DFT results

Q: What does r²SCAN give for ordered Cd0.625Hg0.375S (space group #156) (-2% biaxial strain in the (0001) plane) (remark: without LO-TO splitting)?
A: The highest phonon wavenumber at q = 0 (without LO–TO splitting) is 303 cm^-1.

Task: estimate the rVV10 result for Sn3S5Te (space group Cm) (on the lattice of W3S5Te) (remark: without LO-TO splitting).
Answer: highest phonon wavenumber at q = 0 (without LO–TO splitting) 377 cm^-1

Q: What does r²SCAN give for HgZn4STe4 (space group R3m) (+0.5% uniaxial strain along [1-100]) (remark: without LO-TO splitting)?
A: The highest phonon wavenumber at q = 0 (without LO–TO splitting) is 305 cm^-1.

Q: What does r²SCAN give for LaFe2C2 (space group #139) (remark: without LO-TO splitting)?
A: The highest phonon wavenumber at q = 0 (without LO–TO splitting) is 598 cm^-1.